Simulation summary

When ScPb2NbO6 (#38) (-1% biaxial strain in the (001) plane) is calculated with GGA-PBEsol (remark: doubtful), the minimum distance from Pb to its nearest neighbors is 2.399 Å.